Computed values

| Crystal | Case | Method | Remark | Result |
|---|---|---|---|---|
| bare TiN(100) slab | reaction ZrCp(NMe2)3 → Zr(C5H5)(NMe2)2* + NMe2* (ZrCp(NMe2)3 = (cyclopentadienyl)tris(dimethylamido)zirconium) at a full inhibitor layer of aniline (bound by aniline → C6H6N* + ½ H2; 4.5 per nm²), supercell area 1.78 nm², p$_{gas}$ = 10 Pa | transition-state theory on rev-vdW-DF2//r²SCAN+rVV10 | not checked against measurements; from a constrained structure, not a true saddle; its electronic state is in doubt; the final products' energy is unknown; the inhibitors move aside, over an unknown barrier; with estimated vibrations | log10 of the net turnover frequency in s⁻¹ at 150 °C, neglecting competing reactions -62.3; log10 of the net turnover frequency in s⁻¹ at 250 °C, neglecting competing reactions -51.7; log10 of the net turnover frequency in s⁻¹ at 350 °C, neglecting competing reactions -44.5 |
| amorphous Al$_2$O$_3$ with 7.2 OH per 100 Å² of surface | reaction O-[C6H12BO2]* + MoO2Cl2 → O-MoO2Cl* + [C6H12BO2]Cl at a full inhibitor layer of pinacolborane (bound by HBpin + H* → BC6H12O2* + H2; 2.7 per nm²), supercell area 1.11 nm², p$_{gas}$ = 10 Pa | transition-state theory on ωB97M-V//r²SCAN+rVV10 | not checked against measurements; an unconfirmed saddle; one patch of a glass that a learned potential made; the slab has a lower form; with estimated vibrations | log10 of the net turnover frequency in s⁻¹ at 250 °C, neglecting competing reactions -3.2; log10 of the net turnover frequency in s⁻¹ at 400 °C, neglecting competing reactions -2.7; log10 of the net turnover frequency in s⁻¹ at 550 °C, neglecting competing reactions -2.3 |
| amorphous Si$_3$N$_4$ surface with 4.3 NH$_2$ nm⁻² and 4.3 NH nm⁻² | reaction N-H* + Ru(EtCp)2 → N-Ru(EtCp)* + EtCpH (Ru(EtCp)2 = bis(ethylcyclopentadienyl)ruthenium) at a full inhibitor layer of (3-aminopropyl)triethoxysilane (bound by APTES → SiC9H22NO3* + H*; 1.7 per nm²), less one molecule per cell,, slab cell with a surface area of 1.16 nm² | HSE06-D3(BJ)//r²SCAN+rVV10 | not checked against measurements; its edge-sharing tetrahedra may be unusually reactive; one patch of a glass that a learned potential made; the slab has a lower form | energy of the adsorbed products relative to the separated reactants 1.11 eV |
| pristine W(110) | reaction [C4H9S]* + Ru(tmm)(CO)3 → [C4H9S]Ru(tmm)(CO)2* + CO (Ru(tmm)(CO)3 = tricarbonyl(trimethylenemethane)ruthenium) at a full inhibitor layer of butanethiol (bound by BuSH → C4H9S* + ½ H2; 6.1 per nm²), slab cell with a surface area of 1.48 nm² | optB88-vdW//r²SCAN+rVV10 | not checked against measurements; from a constrained structure, not a true saddle | transition-state energy referenced to the reactants at infinite separation 8.28 eV; ΔE‡ (from the adsorbed state) 8.70 eV |
| amorphous Si2N2O with 1.7 NH2, 3.4 OH and 3.4 NH per nm² | reaction N-H* + Hf(MeCp)2Me(OMe) → N-Hf(MeCp)2Me* + MeOH (Hf(MeCp)2Me(OMe) = methoxo(methyl)bis(methylcyclopentadienyl)hafnium), 1.18 nm² cell | HSE06-D3(BJ)//r²SCAN+rVV10 | not checked against measurements; its edge-sharing tetrahedra may be unusually reactive; one patch of a glass that a learned potential made; the slab has a lower form | energy of the adsorbed products relative to the separated reactants -0.68 eV; overall reaction energy, separated reactants to separated products 0.03 eV; gaseous product desorption energy 0.71 eV |
| bare Cu(100) | MoCl5 adsorbed on a full inhibitor layer of butanethiol (bound by BuSH → C4H9S* + ½ H2; 5.9 per nm²), less one molecule per cell,, 1.01 nm² cell | transition-state theory on r²SCAN+rVV10 | not checked against measurements; it binds more strongly between the inhibitors; the adsorbed precursor is ionized, so this holds only at about one per cell; the reference layer relaxed to a lower form; with estimated vibrations | Arrhenius activation energy E$_a$,des for desorption of the intact molecule, T = 400 °C 1.82 eV; log10 A (s⁻¹), molecular desorption, 400 °C 16.8; log10 of the molecular desorption rate constant in s⁻¹ at 250 °C -0.7; log10 of the molecular desorption rate constant in s⁻¹ at 400 °C 3.2; log10 of the molecular desorption rate constant in s⁻¹ at 550 °C 5.7 |
| amorphous MoO3 with 4.1 OH per nm² (a model of molybdenum's native oxide) | HfCl4 adsorbed on a full inhibitor layer of bis(dimethylamino)dimethylsilane (bound by SiMe2(NMe2)2 + H* → SiC4H12N* + C2H7N; 2.0 per nm²), 1.46 nm² cell | rev-vdW-DF2//r²SCAN+rVV10 | not checked against measurements; one patch of a glass that a learned potential made | molecular ΔE$_{ads}$ (negative for binding) -0.88 eV |
| pristine Ru(0001) | reaction C6H5S* + H2O → PhSH + OH* at a full inhibitor layer of benzenethiol (bound by PhSH → C6H5S* + ½ H2; 1.9 per nm²), slab cell with a surface area of 1.57 nm² | r²SCAN+rVV10 | this method missed its lab check on layers' densities and losses | ΔE‡ (from the adsorbed state) 1.08 eV; transition-state energy referenced to the reactants at infinite separation 0.69 eV; energy of the adsorbed products relative to the separated reactants 0.67 eV; overall reaction energy, separated reactants to separated products 3.87 eV; net reaction energy with reactants and products at infinite separation and the surface annealed 3.72 eV; gaseous product desorption energy 3.20 eV |